Calculated properties

orthorhombic BaGeSe2 [Pmc21, #26] by r2SCAN+rVV10 -> bulk modulus 39 GPa
orthorhombic WCrCoIr [Pmmm, #47] by r²SCAN -> bulk modulus 223 GPa
orthorhombic TiNb4B6 [Cmmm, #65] by r²SCAN -> bulk modulus 270 GPa
orthorhombic Er2S3 [Pnma, #62] by r²SCAN -> bulk modulus 88 GPa
triclinic CuU3O10 [P-1, #2] by r²SCAN -> bulk modulus 95 GPa
tetragonal AgCuHgGeSe4 [I-4, #82] by r2SCAN+rVV10 -> bulk modulus 61 GPa
monoclinic Rb3Ta2AsS11 [Cc, #9] by r2SCAN+rVV10 -> bulk modulus 20 GPa
CaB2O(OH)6·2H2O [P-1] by r2SCAN+rVV10 -> bulk modulus 51 GPa
rhombohedral Mg4Au2In [R-3m, #166] by r²SCAN -> bulk modulus 64 GPa
Ca2La3Bi3 [P63/mcm] by r2SCAN+rVV10 -> bulk modulus 47 GPa
cubic Ba4Bi3 [I-43d, #220] by r2SCAN+rVV10 -> bulk modulus 28 GPa
Ba4Fe3O10 [I4/mmm] by r2SCAN+U -> bulk modulus 121 GPa
orthorhombic K2CuP [Cmcm, #63] by r2SCAN+rVV10 -> bulk modulus 28 GPa
monoclinic ordered SnSe0.75S0.25 [Pm, #6] by r2SCAN+rVV10 -> bulk modulus 31 GPa
tetragonal Ca5Au2Ga [I4/mcm, #140] by r²SCAN -> bulk modulus 38 GPa
hexagonal NaSrSb [P-62m, #189] by r2SCAN+rVV10 -> bulk modulus 33 GPa